1. TiS3 [P21/m], Al substituting for Ti, 1 in 8: optB88-vdW (remark: doubtful: it includes the strain energy of another functional's geometry) substitution energy 2.56 eV
2. PdAu2In [I-4m2], Zn substituting for In, 1 in 8: PET-MAD-S 1.6 (machine-learned potential) substitution energy 0.18 eV